| Formula | Symmetry | System | Method | net atomic charge of Li from Bader analysis, defect charge state 0 [e] | net atomic charge of Li from Bader analysis, defect charge state -2 [e] |
|---|---|---|---|---|---|
| YAl3N4 | Cm | Li-for-Al substitution (Li_Al), ordered compound, not a random alloy, Wyckoff site 2a, 4 × N at d_avg = 1.95 Å | r2SCAN | 0.87 | 0.88 |